Calculated properties

DFT-r2SCAN run on non-crystalline Ga-Zn oxide of metal composition Ga:Zn = 5:1, Ga atom (with a share of the trapped electrons; neighbours O at 1.91, 1.91 and 1.92 Å; nearest metal Zn at 2.48 Å; 1.78 Å from the defect) at an O vacancy holding one H (charge -1; as H on metal; the missing O was bonded to 2 Ga and 2 Zn; nearest metals Zn at 1.6 Å, Ga at 1.8 Å, Ga at 2.1 Å, Zn at 2.2 Å and Ga at 3.2 Å) (remark: not checked against measurements; a learned potential made the glass; metals trap two of the electrons; without the cell's charged background, about 0.2 eV higher per unit of positive charge; with the core hole its sign may differ) finished: initial-state gallium 1s core-electron binding energy minus its mean value in the film without defects = -0.50 eV, Ga 1s BE shift (initial state only, same atom, defective minus pristine) = -0.69 eV